Calculations on an IrCo6(1 0 0) slab (space group No. 12) (thickness t = 12.4 Å) with PBE yield a density of states within about 0.2 eV of the Fermi level of 1.150 states/eV per atom, a spin polarisation near the Fermi level of -59.62 % and a largest spin moment on one atom of 1.824 μB.

Calculations on a nanosheet of FeSe (space group No. 129) (number of layers: 2) with rev-vdW-DF2 (remark: doubtful) yield a density of states within about 0.2 eV of the Fermi level of 0.735 states/eV per atom.